Simulation summary

Q: What does SevenNet-0 (machine-learned potential) give for MgZnAl4O8 (space group F-43m)?
A: The formation energy is -2.8 eV per atom.

Task: estimate the DFT-PBEsol result for ZrHfSe4 (space group I-4m2).
Answer: formation energy -1.2 eV per atom

Q: What does r²SCAN+rVV10 give for GeSb2SeTe3 (space group R3m) (remark: doubtful: it includes the strain energy of another functional's geometry)?
A: The formation energy is -0.1 eV per atom.

Q: What does DFT-PBEsol give for La2Co3 (space group Cmce)?
A: The formation energy is -0.1 eV per atom.

Q: What does PET-OMAD-S (machine-learned potential) give for Al2In6Sb7As (space group Cm)?
A: The formation energy is -0.1 eV per atom.

Task: estimate the DFT-PBEsol result for TiNiSi4 (space group R-3m).
Answer: formation energy -0.4 eV per atom

Q: What does PET-OMat-S+D3(BJ) (machine-learned potential) give for a 2D slab of BiSbSeTe2 (space group C2/m) (number of layers: 1)?
A: The formation energy is -0.2 eV per atom.

Task: estimate the PET-MAD-S 1.6 (machine-learned potential) result for SnGe (space group F-43m).
Answer: formation energy 0.0 eV per atom